amorphous InGaZnO4 (cooled at 3 K/ps), O atom (bonded to 1 In and 2 Ga; 3.29 Å from the defect) at interstitial H (charge -1; as H on metal; nearest metals Zn at 1.7 Å, In at 1.8 Å, In at 2.8 Å, Ga at 3.3 Å and Zn at 3.5 Å) / LAK on r²SCAN geometries (remark: such values missed their lab check; a learned potential made the glass; usually not the lowest form at this charge) / oxygen-17 quadrupolar coupling C_Q: 4.31 MHz
amorphous multicomponent oxide with In, Ga and Zn cations in a mole ratio of 4:2:3, O atom (bonded to 2 In and 1 Ga; 2.91 Å from the defect) at interstitial H (charge -1; as a hydroxyl; nearest metals Zn at 2.4 Å, Zn at 2.6 Å, Ga at 2.7 Å, In at 2.8 Å and In at 2.8 Å) / r2SCAN meta-GGA (remark: such values missed their lab check; a learned potential made the glass; metals trap two of the electrons, and in HSE06 such forms are almost never as stable as charge +1) / oxygen-17 quadrupolar coupling C_Q: 4.59 MHz / quadrupolar asymmetry: 0.40
a-In-Ga-O (cation ratio In:Ga = 3:1), O atom (bonded to 4 In; 3.10 Å from the defect) at interstitial H (charge -1; as H on metal; nearest metals Ga at 1.5 Å, Ga at 3.0 Å, In at 3.0 Å, Ga at 3.1 Å and Ga at 3.2 Å) / LAK on r²SCAN geometries (remark: such values missed their lab check; a learned potential made the glass; usually not the lowest form at this charge) / oxygen-17 quadrupolar coupling C_Q: 3.80 MHz
amorphous multicomponent oxide with In, Ga and Zn cations in a mole ratio of 3:1:1, O atom (bonded to 2 In and 1 Ga; 2.05 Å from the defect) at interstitial H (charge -1; as a hydroxyl; nearest metals In at 2.7 Å, In at 2.8 Å, In at 2.9 Å, In at 3.0 Å and Zn at 3.1 Å) / LAK on r²SCAN geometries (remark: such values missed their lab check; a learned potential made the glass; metals trap two of the electrons, and in HSE06 such forms are almost never as stable as charge +1; includes a lasting rearrangement of the glass) / oxygen-17 quadrupolar coupling C_Q: 3.69 MHz